First-principles data

According to rev-vdW-DF2//r2SCAN+rVV10, bis(cyclopentadienyl)ruthenium adsorbed on a full inhibitor layer of acetylacetone (enol) (bound by Hacac → C5H7O2* + ½ H2; 2.5 per nm²), less one molecule per cell, on clean Ru(0001) (1.57 nm² cell) (remark: not checked against measurements) has a molecular adsorption energy (negative if bound) of -0.66 eV. At the HISS level, Pt on Ga's site in InGaZnO4 (P2/m) (with its cations ordered, net spin 0 μB at charge +1 and 1 μB at charge 0) (remark: a lower electronic state was found; such values missed their lab check) shows a Franck–Condon relaxation energy in charge state +1 after a vertical transition from charge state 0 of 1.25 eV, a Huang-Rhys parameter for charge state +1, from the relaxed geometry of charge state 0 of 26, an effective phonon energy ħΩ in charge state +1, along the +1/0 configuration coordinate of 44 meV, a Franck–Condon relaxation energy in charge state 0 after a vertical transition from charge state +1 of 1.25 eV, a Huang-Rhys parameter for charge state 0, from the relaxed geometry of charge state +1 of 30 and an effective phonon energy ħΩ in charge state 0, along the +1/0 configuration coordinate of 38 meV. At the transition-state theory on ωB97M-V//r2SCAN+rVV10 level, the reaction SnCl4 → SnCl3* + Cl* on amorphous HfO2 with 6.7 OH per nm² (1.19 nm² cell, gas at 10 Pa) (remark: r2SCAN+rVV10 missed its lab check on sticking probabilities; one patch of a glass that a learned potential made) shows a log10 of the rate constant from the adsorbed state in s⁻¹ at 250 °C of 3.8. At the RPBE level, a supported Co_5 cluster on bare ZrN(100) (unreacted with the surface) (remark: the same calculation in r2SCAN+rVV10 missed its lab check; the flat form isn't level) shows an energy of the heaped or upright form less the flat-lying form of -0.77 eV. According to BEEF-vdW on rev-vdW-DF2 geometries, an ordered monolayer of the thiol C6H6S (R-SH → RS* + ½ H2, R = phenyl) on bare Mo(110) (4.77 molecules per nm², 2 per cell) (remark: not checked against measurements) has a ΔE_rxn per molecule (vs uncoated surface + gas, negative if favourable) of -2.37 eV and a bare-substrate work function of 4.80 eV. According to transition-state theory on HSE06-D3(BJ)//r2SCAN+rVV10, the reaction N-H* + MoCl5 → N-MoCl4* + HCl at a full inhibitor layer of 2,2,6,6-tetramethyl-3,5-heptanedione (enol) (bound by Hthd + NH2* → C11H19O2* + NH3; 1.7 per nm²), less one molecule per cell, on amorphous Si₃N₄ film surface with NH₂ and NH site densities of 4.3 and 4.3 nm⁻², respectively (1.16 nm² cell, gas at 10 Pa) (remark: not checked against measurements; an unconfirmed saddle; its edge-sharing tetrahedra may be unusually reactive; its electronic state is in doubt; one patch of a glass that a learned potential made; the adsorbed precursor is ionized, so this holds only at about one per cell; the reference layer relaxed to a lower form; the slab has a lower form; with estimated vibrations) has a log10(net TOF / s⁻¹) at 250 °C, without competing reactions of 4.1, a log10(net TOF / s⁻¹) at 400 °C, without competing reactions of 4.1 and a log10(net TOF / s⁻¹) at 550 °C, without competing reactions of 4.0. At the r2SCAN+rVV10 level, the reaction MoO2Cl2 → MoO2Cl2* (in which the surface's O-Si bond parts) at a full inhibitor layer of (dimethylamino)trimethylsilane (bound by SiMe3(NMe2) → SiC3H9* + C2H6N*; 0.7 per nm²) on dried amorphous SiO2, with strained, exposed Si and 1.4 free OH per nm² (1.45 nm² cell) (remark: an unconfirmed saddle; one patch of a glass that a learned potential made; the slab has a lower form) shows a shorter active O-Si distance in the transition state of 1.80 Å, a transition-state O-Si distance of the reacting pairs, longer of the two of 2.04 Å and a Mo–O distance of the forming or breaking bond in the activated complex of 2.23 Å. According to non-spin-polarized r2SCAN+rVV10//rev-vdW-DF2 in VASP, the reaction SiH2N(C(CH3)(NCH3))(CH3)* → Me-amd* + SiH2* on CoSi(100) (Me-amd: N,N'-dimethylacetamidinate) (remark: the same calculation in rev-vdW-DF2 missed its lab check; these minima needn't be the lowest) has a forward Eb with the local minimum just ahead of the TS on the path as initial state of 0.095 eV and an ETS − E(local minimum just after the TS) of 0.164 eV. At the ωB97M-V/SMD//B3LYP-D4 with no outer waters level, the [Ru(C₃H₅O₃)(H₂O)₄]²⁺ complex in water (octahedral, doublet, ligand bound by 1 alcohol OH and 1 carboxyl O, protonated at coordinated alcohol O; ligand, in any protonation state: L-lactate) shows an IAO-derived charge on the ruthenium atom of 1.41 e, an intrinsic atomic orbital charge on the L-lactate ligand of -0.36 e, an average H2O ligand charge (IAO) of 0.24 e, a maximum hydrogen IAO charge of 0.456 e and a spin density condensed to the ruthenium atom of 0.91. According to optB88-vdW//rev-vdW-DF2, the reaction CH3OH* → CH3* + OH* on Ir(111) precovered with 1.9 (EtCp) per nm² (1.61 nm² cell) (remark: the same calculation in rev-vdW-DF2 missed its lab check on clean surfaces' barriers) has a transition-state energy relative to the adsorbed reactant of 1.92 eV, a reverse Ea relative to isolated adsorbed products of 2.04 eV and a transition-state energy relative to the gas-phase reactant of 1.26 eV. At the r2SCAN+rVV10//rev-vdW-DF2 level, an adsorbed layer of iodine atoms on the mixed Mo–N termination of beta-Mo₂N(001) (1.08 nm² cell) (remark: not checked against measurements) shows a mean formation energy per adsorbate at 0.9 per nm², against I2(g) of -2.93 eV, a mean formation energy per adsorbate at 1.9 per nm², against I2(g) of -2.93 eV, a mean formation energy per adsorbate at 2.8 per nm², against I2(g) of -2.85 eV, a mean formation energy per adsorbate at 3.7 per nm², against I2(g) of -2.79 eV, a mean formation energy per adsorbate at 4.6 per nm², against I2(g) of -2.74 eV and a mean formation energy per adsorbate at 5.6 per nm², against I2(g) of -2.71 eV. At the PBEsol on HSE06 geometries level, a vacancy of Si in zinc-blende SiGe (F-43m) (an ordered alloy, charge +1, spin 1/2, about C3v symmetry, nucleus: Si with 4 Ge at 2.40 to 2.41 Å, 2.41 Å from the atom with the most spin, mean of 3 alike) (remark: sensitive to the k-mesh) shows a Voronoi spin population of the atom of 0.041 electrons. At the HSE06-D3(BJ)//r2SCAN+rVV10 level, the reaction In(NMe2)3* → In vacancy + In(NMe2)3(g) at a top In atom (originally bonded to 6 F) on InF3(01-12) (1.17 nm² cell) (remark: not checked against measurements; a state may be metastable) shows a desorption energy of the etching product of 4.56 eV. At the HSE06 + Boltzmann transport with a constant relaxation time level, C15 LaNi2 (Fd-3m) (r2SCAN structure) (remark: the same calculation in r2SCAN missed its lab check on Hall coefficients for a constant mean free path) shows a weak-field ordinary Hall coefficient at 295 K of 3.75 ×10⁻¹⁰ m³/C. According to DFT-LDA, wurtzite-type AlN containing Si at 18.8% of cation sites and charge-balancing cation vacancies at 6.25% of cation sites (stress-free, one quasi-random Al36Si9N48 cell) has a vL along c at constant D of 10.53 km s⁻¹. According to r2SCAN+rVV10//rev-vdW-DF2, the reaction Hacac* → acac* + H* on Al/Co-terminated CoAl(110) (Hacac: acetylacetone (enol), acac: acetylacetonate) (remark: not checked against measurements; the slab's lower magnetic state isn't used) has a reaction energy for separately adsorbed reactants and products of -1.15 eV. According to r²SCAN, tetragonal (P42/nmc) ZrO₂ doped with 3.12 at.% Ti (cation basis) (stress-free, one quasi-random Zr31TiO64 cell) (remark: not checked against measurements) has a calculated band gap Eg (counting any defect levels) of 3.92 eV. At the transition-state theory on optB88-vdW//r2SCAN+rVV10 (no better than guessing on published processes) level, the initial uptake of bis(tert-butylimido)bis(dimethylamido)molybdenum with no inhibitor on Mo(110) (clean) vs. a-Ta₂O₅ (4.7 OH nm⁻²) (precursor at 10 Pa) (remark: r2SCAN+rVV10 missed its lab check on sticking probabilities; first steps on ideal surfaces, not a film's selectivity; one patch of a glass that a learned potential made; the slab has a lower form; this approach missed its lab check on selectivity; uptake on Mo(110) may be too high; uptake on Ta2O5 may be too high) shows a log10 uptake rate on Mo(110) minus log10 uptake rate on Ta₂O₅ at 150 °C of 0.0, a log10 uptake rate on Mo(110) minus log10 uptake rate on Ta₂O₅ at 250 °C of 0.0 and a log10 uptake rate on Mo(110) minus log10 uptake rate on Ta₂O₅ at 350 °C of 0.0. According to GGA-PBEsol, the band of the bend of SiH bonded to three Si (4 modes per cell) at the reacting site after the step SiH3CH3(g) → SiH2CH3* + H* (at two bonded surface atoms (bare Si and bare Si)) on otherwise H-covered Si(110) (1.3 nm² cell) (remark: not checked against measurements; the product may have lower forms) has an infrared intensity I⊥ (per cell, field perpendicular to the surface plane) of 2.7 km/mol. According to PBE0-D3(BJ)//ωB97X-D3(BJ), the gas-phase dissociative ionization e⁻ + SiMe2F(NHSiMe3) → SiMe2F⁺ + NHSiMe3 + 2 e⁻ (remark: not checked against measurements) has a thermochemical threshold at 0 K of 11.75 eV. According to ωB97X-D3(BJ), the reaction of SiHCl₃ with Si₂Cl₆ to form SiHCl₂SiCl₃ and SiCl₄ in the gas phase has a Si-Si distance (new bond in the first product) of 2.31 Å, a Si-Si Mayer bond order (new bond in the first product) of 0.90, a Hirshfeld partial charge on Si at the reaction center of the first product of 0.25 e, a newly formed Si–Cl bond distance in product 2 of 2.02 Å, a MBO of the newly formed Si–Cl bond in product 2 of 1.25 and a Hirshfeld charge on Si in the second product of 0.34 e. According to HSE06-D3(BJ)//r2SCAN+rVV10, the reaction O-H* + Mo(cht)(CO)3 → O-Mo(CO)3(cht·H)* (Mo(cht)(CO)3 = tricarbonyl(cycloheptatriene)molybdenum) on amorphous Al₂O₃ with 7.2×10¹⁴ OH/cm² (1.11 nm² cell) (remark: r2SCAN+rVV10 missed its lab check on barriers; a lower path may exist; one patch of a glass that a learned potential made; the slab has a lower form) has a reaction barrier from the adsorbed state of 1.47 eV and an ETS relative to the separated reactants of 0.27 eV. According to ωB97X-D3(BJ), the gas-phase reaction HCl + Si(NH2)(OSiH3)3 → NH3 + SiCl(OSiH3)3 (second reactant: a molecular model of an amino group on oxide; surface modeled: silicon oxynitride) has a length of the first reactant's hydrogen–chlorine bond undergoing reaction of 1.28 Å, a MBO(H–Cl) for the reacting bond in the first reactant of 0.99, a r(Si-N) for the reacting bond of reactant 2 of 1.70 Å, a second-reactant Mayer bond order for the Si–N bond that undergoes reaction of 1.31 and a Hirshfeld charge of the reacting Si atom in the second reactant of 0.58 e. According to r2SCAN (VASP), S_Si at the (4,4) quadruple Shockley stacking fault (4SSF) on (0001) in SiC (P6₃mc, #186) (4H polytype, Zhdanov numbers counted towards the Si face, charge 0) has a Bader charge of S at the site nearest the fault plane of 0.1 e, a minimum S–C separation for the site nearest the fault plane of 1.787 Å, an off-site shift Δr(S) at the site closest to the fault of 0.59 Å, a sulfur Bader net charge away from the fault (bulk-like site) of 0.3 e, a shortest nearest-neighbour distance d(S–C) at a site remote from the fault of 1.805 Å and an off-center displacement of S far from the fault of 0.25 Å. At the r²SCAN level, (Li, Ti)-codoped w-AlN with Li on 2.08% and Ti on 4.17% of cation sites (stress-free, one quasi-random Al45Ti2LiN48 cell, single domain) (remark: not checked against measurements) shows a stiffness matrix element C11 of 387 GPa, a stiffness matrix element C12 of 137 GPa, a stiffness matrix element C13 of 109 GPa, a stiffness matrix element C33 of 348 GPa and a stiffness matrix element C44 of 118 GPa. At the HSE level, an O atom (bonded to 3 Al at 1.75 to 1.92 Å; 2.4 Å into the amorphous Al2O3 from the interface) in a stack of Al₂O₃/In-terminated InP(001) (remark: one small model of the interface) shows a ground-state intrinsic atomic orbital (IAO) charge on the oxygen atom of -0.89 e. According to transition-state theory on rev-vdW-DF2//r2SCAN+rVV10, bis(ethylcyclopentadienyl)ruthenium adsorbed on a full inhibitor layer of chlorotrimethylsilane (bound by SiMe3Cl → SiC3H9* + Cl*; 2.2 per nm²) on bare (100) face of TiN (1.78 nm² cell) (remark: not checked against measurements; with estimated vibrations) has an Arrhenius Ea for molecular desorption at 250 °C of 0.59 eV, a log10 of the first-order rate constant for molecular desorption in s⁻¹ at 150 °C of 11.2 and a log10 of the first-order rate constant for molecular desorption in s⁻¹ at 250 °C of 12.5. At the r2SCAN+rVV10 level, wurtzite AlN doped with 33.3% In on the cation sites (stress-free, one quasi-random Al32In16N48 cell, single domain) (remark: not checked against measurements) shows a stiffness matrix element C11 of 328 GPa, a stiffness matrix element C12 of 130 GPa, a stiffness matrix element C13 of 105 GPa, a stiffness matrix element C33 of 333 GPa and a stiffness matrix element C44 of 89 GPa. According to HSE, a Ge vacancy (V_Ge) near the interface of a coherent Si₀.₇₅Ge₀.₂₅ film on Si(001) (2.1 Å into the Si0.75Ge0.25 from interface 1, at a site bonded to 4 Si) (remark: one site in one model) has a net magnetic moment (spin only) in charge state +1 of 1 μB, a minimum silicon–silicon separation across the vacancy in the +1 charge state of 3.16 Å and a largest Hirshfeld atomic magnetic moment, on Si, in charge state +1 of 0.44 μB. At the rev-vdW-DF2 level, AlI4 adsorbed on Al-terminated Al3Ti(110) (remark: a pose with a barely broken bond is lower; some starts fell apart, so it may be short-lived) shows a shortest interfacial I–Al bond, adsorbate I to surface Al of 2.89 Å and a longest Al–I bond in the adsorbed species of 2.63 Å. At the r2SCAN+rVV10 level, the reaction Al* + 3 F* + 3 Zn(C2H5)2(g) → Al(C2H5)3(g) + 3 ZnF(C2H5)(g) at the added Al atom (originally bonded to 5 F) on α-AlF₃(01-12) carrying one AlF₃ adspecies (1.92 nm² cell) (remark: this method missed its lab check on which materials etch) shows a total reaction energy per atom removed of 5.82 eV. At the optB88-vdW//rev-vdW-DF2 level, the deposition of TiSi₂(s) from TiCl₄(g) and 4 SiH₃N(CH₃)₂(g), releasing 4 CH₃NCH₂(g), 2 SiCl₂(g) and 8 H₂(g) (remark: this method missed its lab check, putting depositions too far uphill) shows a reaction energy (electronic) of 8.75 eV, a reaction free energy at 200 °C with each gas at 1 bar of 2.28 eV, a reaction free energy at 300 °C with each gas at 1 bar of 1.15 eV and a reaction free energy at 400 °C with each gas at 1 bar of 0.00 eV.